When an O atom (bonded to 3 In and 1 Zn; 3.90 Å from the defect) at interstitial H (charge +1; as a hydroxyl; nearest metals Zn at 2.6 Å, Zn at 2.6 Å, Zn at 2.7 Å, In at 2.9 Å and Ga at 3.1 Å) in melt-quenched amorphous InGaZnO4 (quench rate 270 K/ps) is calculated with LAK on r2SCAN geometries (remark: such values missed their lab check; a learned potential made the glass), the ¹⁷O QCC (C_Q) is -2.98 MHz.